Computed values

rhombohedral Lu3TeSe2H3 (R32, no. 155) by DFT-PBEsol => volume 15.9 Å³/atom
monoclinic AlGa4N2P3 (Cm, no. 8) by DFT-PBEsol => volume 16.4 Å³/atom
orthorhombic Cu2SrBaGe6 (Amm2, no. 38) by DFT (r2SCAN) => volume 20.6 Å³/atom
Sr2HfS4 (Pbam) by DFT (r2SCAN) => volume 25.0 Å³/atom
orthorhombic Cu2GeSeTe2 (Imm2, no. 44) by PET-OMat-S (machine-learned potential) => volume 25.7 Å³/atom
Ni5GeAs2 (Immm) by DFT (r2SCAN) => volume 12.6 Å³/atom
orthorhombic Ni4Pt2Pd2Co (Imm2, no. 44) by DFT-PBEsol => volume 12.6 Å³/atom
orthorhombic Zr2HfCo6Si6 (Fmmm, no. 69) by DFT-PBEsol => volume 13.1 Å³/atom